Formula & Space group & Case & Method & Result \\
\hline
LaYAl2 & Fm-3m & Zn substituting for Al, 1 in 16 & r2SCAN & electronic density of states near the Fermi level (within about 0.4 eV) 0.422 states/eV per atom \\
orthorhombic MgZr3Ir2NiAl2 & Amm2 & - & LDA & electronic density of states near the Fermi level (within about 0.4 eV) 0.637 states/eV per atom \\
triclinic Ti2CN & P-1 & O_C (site 1 of 2), 1-in-6 replacement & HSE12s & electronic density of states near the Fermi level (within about 0.4 eV) 0.279 states/eV per atom \\
monoclinic Ge3Bi2Te6 & Cm & Sb_Te (site 4 of 6), 1-in-18 replacement & r2SCAN & electronic density of states near the Fermi level (within about 0.4 eV) 0.173 states/eV per atom \\
Co2NiCuAl4 & Amm2 & - & HISS & electronic density of states near the Fermi level (within about 0.4 eV) 0.201 states/eV per atom \\
trigonal TaMo3S7Te & P3m1 & As_S (site 1 of 7), 1-in-28 replacement & optB88-vdW & electronic density of states near the Fermi level (within about 0.4 eV) 0.247 states/eV per atom \\
tetragonal Co2Ni3 & I4/mmm & - & HSE06 & electronic density of states near the Fermi level (within about 0.4 eV) 0.422 states/eV per atom; degree of spin polarisation around E_F -51.58 %; largest atomic spin magnetic moment 2.159 μ_B \\
tetragonal Ti3Pt5 & P4/mmm & V_Pt⁰ (next to 5 Pt and 5 Ti), 32-atom host supercell & HSE06 & electronic density of states near the Fermi level (within about 0.4 eV) 0.406 states/eV per atom \\
tetragonal Pd3Ge & I4/mcm & Li_Pd (13-fold site), 1-in-24 replacement & r2SCAN & electronic density of states near the Fermi level (within about 0.4 eV) 0.285 states/eV per atom \\
hexagonal CaCu2Ge & P6_3/mmc & B_i⁰, 32-atom host supercell & SCAN & electronic density of states near the Fermi level (within about 0.4 eV) 0.325 states/eV per atom \\
tetragonal Zr2PdSb3 & P-4m2 & Ti_Zr, with 12.5% titanium & PBEsol & electronic density of states near the Fermi level (within about 0.4 eV) 0.566 states/eV per atom \\
A15 V3Pd & Pm-3n & - & r2SCAN-L & electronic density of states near the Fermi level (within about 0.4 eV) 1.346 states/eV per atom \\
tetragonal MgScZr2C & P4/mmm & Si_C, 1-in-6 replacement & HSE06 & electronic density of states near the Fermi level (within about 0.4 eV) 0.456 states/eV per atom \\
tetragonal VPt14Zn & P4/mmm & - & HISS & electronic density of states near the Fermi level (within about 0.4 eV) 0.686 states/eV per atom \\
Heusler TiCo2Al & Fm-3m & W substituting for Ti, 12.5% W & PBEsol & electronic density of states near the Fermi level (within about 0.4 eV) 0.583 states/eV per atom; degree of spin polarisation around E_F 36.64 %; total magnetization of the cell 9.867 μ_B; largest atomic spin magnetic moment 0.724 μ_B \\
monoclinic Ca2Mg3Au2Ga & Cm & V_Au⁰ (next to 3 Ca, 1 Ga and 5 Mg), 48-atom host supercell & HSEsol & electronic density of states near the Fermi level (within about 0.4 eV) 0.411 states/eV per atom \\